Simulation summary

Compound & Symmetry & Functional & Basal-plane electron mobility (tetragonal, trigonal or hexagonal crystal) [cm2/V·s] & μ(m*_DOS/m_0)^(3/2) for electrons [cm2/V·s] \\
\hline
3R-ZrCl2 & R3m & PBEsol, with HSE06's band energies & 100 & 250 \\